Calculations on interstitial oxygen near the interface between amorphous Al2O3 and the underlying amorphous InGaZn4O7 (host a-InGaZn4O7, depth from interface 2: 2.5 Å, bonded neighbors: 3 In at q = 0, 3 In at q = -2) with TASK (remark: one site in one model; a metastable level in HSE06; the defect moves or rebonds away from this site; the same calculation in HSE06 missed its lab check) yield a (0/-1) charge transition level above the VBM of amorphous InGaZn4O7 of 1.13 eV.
Calculations on an O vacancy near the interface of amorphous HfO2 on amorphous InGaZn4O7 (1.8 Å into the amorphous InGaZn4O7 from interface 1, at a site bonded to 1 Ga + 1 In + 2 Zn) with HISS (remark: one site in one model; one charge is only metastable; the glass itself may hold the carrier; not converged with the cell's size; a lower structure may be missing; the same calculation in HSE06 missed its lab check) yield a (+2/0) charge transition level above the VBM of amorphous InGaZn4O7 of 3.75 eV.